{"compound": "BaSrMnWO6", "space_group": "F-43m", "method": "HSE", "calculated smallest valence-to-conduction band separation at the same k-point [eV]": 3.03, "calculated SOC-corrected band gap [eV]": 3.00}